DFT results

r2SCAN+rVV10 run on otherwise hydrogen-terminated silicon (001)-(2×1) with one tin atom in the nearest equivalent top site not bonded to the reaction site, reaction SiH2Cl2(g) → SiH2Cl* + Cl* (dissociative adsorption) at the two atoms of one dimer (bare Si and bare Si), A = 2.36 nm² per surface cell (remark: not checked against measurements) finished: adsorption energy before reaction (negative if bound) = -0.40 eV, energy change on going from the separated reactants to the product = -2.42 eV